atomic O adsorbed on α-cristobalite SiO2(101) with 4.9 Si-H per nm², coverage 0.61 per nm², reacted: OH (with H from the surface, on Si) / RPBE-D3//r2SCAN+rVV10 (remark: not checked against measurements; other products may be lower) / energy change on reactive adsorption of the gas-phase molecule (negative if exothermic): -6.12 eV